First-principles data

r2SCAN+rVV10 gives MeOH adsorbed on Ru(0001), with a quarter layer of O in hcp hollows (2×2) (coverage 0.99 × 10¹⁴ cm⁻², molecular state) a shortest bond from adsorbate O to surface Ru of 2.22 Å, a shortest hydrogen bond (O-H···O, from the adsorbate's H to the acceptor) of 2.17 Å, a largest change in C-O bond length on adsorption of 0.022 Å, a largest change in O-H bond length on adsorption of 0.011 Å and a largest change in C-H bond length on adsorption of -0.005 Å.